HSE06 predicts that indium replacing hafnium (InHf) in HfO₂ [Pca2₁, no. 29] (charge +1, spin 1, about C1 symmetry, nucleus: O with 2 Hf at 2.03 to 2.14 Å, 1 O at 2.34 Å and 1 In at 2.44 Å, 2.97 Å from the atom with the most spin) (remark: a lower, rearranged state exists; the electron may be partly the host's own) has a ¹⁷O hyperfine coupling (A_xx + A_yy + A_zz)/3 of -21.2 MHz, a ¹⁷O dipolar hyperfine coupling T (A∥ = a_iso + 2T) of -41.7 MHz, a ¹⁷O NQCC of -9.33 MHz, a η of 0.30, a Voronoi atomic spin population ρ of 0.526 electrons and a s contribution to the site's PAW-sphere spin magnetisation of 0.009 electrons.